Simulation summary

NaLiZnTe₂ in P3m1; PBEsol; bulk modulus B_0: 28 GPa
BaPdZn₂ in R3m; MACE-MPA-0 (machine-learned potential); bulk modulus B_0: 40 GPa
RaSrCdSb2 in Cmc21; PBEsol; bulk modulus B_0: 34 GPa
Ba₂Ag₃PdZn₄ in C222; r2SCAN; bulk modulus B_0: 53 GPa
BaSrIn₄O₈ in Pm; SevenNet-0 (machine-learned potential); bulk modulus B_0: 100 GPa
In₂Pd₄SnSbBi₂ in Cm; PBEsol; bulk modulus B_0: 93 GPa
RhCo₃Pt in R3m; MACE-MPA-0 (machine-learned potential); bulk modulus B_0: 212 GPa
CdHgZn2Te2Se2 in Pm; PET-MAD-S 1.6 (machine-learned potential); bulk modulus B_0: 46 GPa
MgNiN in P4/mmm; r2SCAN; bulk modulus B_0: 137 GPa
Ti3MoNi2 in P4/mmm; PET-OMat-S (machine-learned potential); bulk modulus B_0: 155 GPa
SrCo₂Ga₂ in P4/nmm; MACE-MPA-0 (machine-learned potential); bulk modulus B_0: 69 GPa
Au2AgCuIn in R3m; PET-MAD-S 1.6 (machine-learned potential); bulk modulus B_0: 100 GPa
Mg2Zn4Se4TeS in Cm; MACE-MPA-0 (machine-learned potential); bulk modulus B_0: 50 GPa
Sr5Ga2Bi in I4/mcm; PET-MAD-S 1.6 (machine-learned potential); bulk modulus B_0: 27 GPa
CoCuSn2 in P-6m2; PBEsol; bulk modulus B_0: 115 GPa
Li4Ba2SrCaBi4 in C2/m; LDA; bulk modulus B_0: 36 GPa